First-principles data

When Te on a lattice site next to an interstitial F atom in diamond cubic silicon (space group Fd-3m) (charge +1, C3v symmetry, local vibrational mode: the only one, mainly a stretch of Si-F) is calculated with RPBE at r2SCAN's lattice, the harmonic vibrational frequency (64-site supercell, single k-point) is 549 cm-1.
When the band of the Si-F stretch of F bonded to Si (mixed with the motion of the slab's own bonds; 8 modes per cell) on α-cristobalite SiO2(101) with 4.9 F per nm² (in-plane cell area of 1.6 nm²) is calculated with GGA-PBEsol (remark: such values missed their lab check in r2SCAN+rVV10), the ω_harm (intensity-weighted mean) is 957 cm-1.
When the band of the antisymmetric Si-N stretch of NH bonded to two Si (one mode per cell) at the reacting site after the step N-H* + SiMe3Cl → N-SiMe2Cl* + CH4 on β-Si3N4(0001) with 6.0 NH2/nm² and 6.0 NH/nm² (in-plane cell area of 1.5 nm²) is calculated with GGA-PBEsol (remark: such values missed their lab check in r2SCAN+rVV10; the product may have lower forms), the harmonic wavenumber is 988 cm-1.
When Ba on Hf's site next to Si on Hf's site in monoclinic HfO2 (space group P21/c) (charge -2, C1 symmetry, local vibrational mode: the highest of 2, mainly a stretch of O-Si) is calculated with PBEsol at r2SCAN's lattice (remark: its lab check passed, but had no case like this), the harmonic wavenumber is 863 cm-1.